## individual Cu adatom on a one-atom-thick Co overlayer lattice-matched to its Cu(100) substrate
GGA-PBEsol results
remark: the added element's arrangement is assumed
minimum adatom–Co distance in the ground-state adsorption geometry: 2.38 angstrom
adatom z coordinate at its ground-state site, with the clean surface's topmost atom at z = 0: 1.48 angstrom
QTAIM (Bader) charge at the minimum-energy site: -0.09 e
adatom local spin magnetic moment, magnitude, by Hirshfeld analysis at the energetically most favorable site: 0.10 μB

## Co self-adatom on Co(0001) with 25 at.% Ta in the outermost layer
RPBE results
remark: the added element's arrangement is assumed
minimum adatom–Co distance in the ground-state adsorption geometry: 2.28 angstrom
adatom z coordinate at its ground-state site, with the clean surface's topmost atom at z = 0: 1.54 angstrom
QTAIM (Bader) charge at the minimum-energy site: 0.01 e
adatom local spin magnetic moment, magnitude, by Hirshfeld analysis at the energetically most favorable site: 2.14 μB